crystal	space group	system	theory	remark	result
monoclinic hafnia	P2₁/c, no. 14	vacancy–zirconium defect pair (V_O–Zr_Hf)	DFT-HSE06	-	association energy for Fermi level at the host's own trapped hole's level (positive if bound) 0.03 eV; association energy for Fermi level in the middle of the gap (positive if bound) 0.03 eV; association energy for Fermi level at the conduction band minimum (positive if bound) 0.19 eV; association energy for neutral defects (positive if bound) 0.07 eV
α-quartz silica	-	fluorine–sulfur defect pair (Fᵢ–S_O)	DFT-HSE06	S_O–F_i(+3) can rearrange into a lower defect; S_O–F_i(+3) may not be converged; the host may rearrange around S_O–F_i(+3); S_O(+2) may not be converged; the host may rearrange around S_O(+2); F_i(+1) can rearrange into a lower defect; F_i can rearrange into a lower defect	association energy for S_O (q = +2) + Fᵢ (q = +1) -> (S_O–Fᵢ) (q = +3) (positive if bound) 2.18 eV
baddeleyite (zirconium dioxide)	-	titanium–carbon defect pair (Ti_Zr–C_O)	DFT-HSE06	the host may rearrange around C_O(+4)	association energy for C_O (q = +4) + Ti_Zr (q = 0) -> (C_O–Ti_Zr) (q = +4) (positive if bound) 1.07 eV
4H-silicon carbide	-	vacancy–scandium defect pair (V_C–Sc_Si)	DFT-HSE06	-	association energy for Fermi level at the valence band maximum (positive if bound) 2.05 eV; association energy for Fermi level in the middle of the gap (positive if bound) 2.56 eV; association energy for Fermi level at the conduction band minimum (positive if bound) 1.99 eV; association energy for neutral defects (positive if bound) 3.93 eV